DFT results

O vacancy with added NH near the a-HfO<sub>2</sub>/a-In<sub>2</sub>O<sub>3</sub> interface, 0.0 Å into the amorphous HfO2 from interface 1; hybrid DFT (HSE06) (remark: one site in one model; the glass itself may hold the carrier; the passivant doesn't stay bonded at the defect; the defect moves or rebonds away from this site; includes a wider rearrangement of the stack; this method missed its lab check); ε(+3/0) − E<sub>VBM</sub>, a-In<sub>2</sub>O<sub>3</sub>: 1.66 eV